Computed values

4H-SiC/SiO2 heterostructure formed on the polar faces, C atom (bonded to 1 C at 1.30 Å and 2 Si at 1.83 Å; bonded to the added C; 6.1 Å into the 4H-SiC from the interface at the C face (000-1) of 4H-SiC) at interstitial C (charge +1; spin moment 1 μB; 5.3 Å into the 4H-SiC from the interface at the C face (000-1) of 4H-SiC) in a stack
functional: HSE06 ΔSCF
remark: atoms' shifts narrowly missed their lab check; one small model of the interface; the mean of any spin-split line; includes a move of the unpaired electrons, which photoemission may not show
C 1s core-level shift relative to the mean binding energy inside defect-free 4H-SiC: 1.16 eV